Q: What does DFT (r2SCAN) give for a Zn atom (bonded to 4 O; 3.59 Å from the defect) at an O vacancy holding one H (charge -1; as H on metal; the missing O was bonded to 2 In and 1 Ga; nearest metals In at 1.6 Å, In at 2.1 Å, Ga at 2.4 Å, Zn at 3.6 Å and In at 3.9 Å) in amorphous In-Ga-Zn-O (In:Ga:Zn = 10:1:1) (remark: not checked against measurements; a learned potential made the glass; it may ionize in a larger cell; metals trap two of the electrons, and in HSE06 such forms are almost never as stable as charge +1; without the cell's charged background, about 0.2 eV higher per unit of positive charge; with the core hole its sign may differ)?
A: The Zn 1s XPS binding energy shift (initial-state approximation) referenced to the mean of all Zn sites in the defect-free film is 0.10 eV and the initial-state Zn 1s core-level shift (CLS) from the same atom's binding energy in the pristine structure is -0.24 eV.